Computed values

r2SCAN, of the electrons alone, at long wavelengths run on BaSe3 (P-421m) finished: birefringence Δn = 0.054, refractive index (RI) = 2.695
r2SCAN, of the electrons alone, at long wavelengths run on BeAl2Se4 (Fd-3m) finished: birefringence Δn = 0.000, refractive index (RI) = 2.601
r2SCAN, of the electrons alone run on trigonal CaAs2O6 (P-31m, trigonal) finished: birefringence Δn = 0.170, refractive index (RI) = 1.832 [expt.: refractive index = 1.629 (at 589 nm, least principal value)]
r2SCAN, of the electrons alone, at long wavelengths run on KAg2As (I4/mmm) finished: birefringence Δn = 0.796
r2SCAN, of the electrons alone, at long wavelengths run on tetragonal AgBSe2 (I-42d, tetragonal) finished: birefringence Δn = 0.144, refractive index (RI) = 2.850
r2SCAN, of the electrons alone, at long wavelengths run on trigonal strontium hexaborate (SrB6O10) (P31, trigonal) finished: birefringence Δn = 0.073, refractive index (RI) = 1.532
r2SCAN, of the electrons alone run on AuC4N3 (P21/m) finished: birefringence Δn = 0.612, refractive index (RI) = 1.905
HSE06, of the electrons alone, at long wavelengths run on orthorhombic Sc(CO3)F (Pmma, orthorhombic) finished: birefringence Δn = 0.282, refractive index (RI) = 1.614
r2SCAN, of the electrons alone, at long wavelengths run on double perovskite caesium silver indium bromide (Fm-3m, cubic) finished: birefringence Δn = 0.000, refractive index (RI) = 2.035
r2SCAN, of the electrons alone, at long wavelengths run on ZnCN2 (I-42d) finished: birefringence Δn = 0.458, refractive index (RI) = 1.873
r2SCAN, of the electrons alone run on orthorhombic RaPb2Cl6 (Immm, orthorhombic) finished: birefringence Δn = 0.007, refractive index (RI) = 1.930
r2SCAN, of the electrons alone, at long wavelengths run on trigonal Ga3AsO6 (P-3, trigonal) finished: birefringence Δn = 0.109, refractive index (RI) = 1.948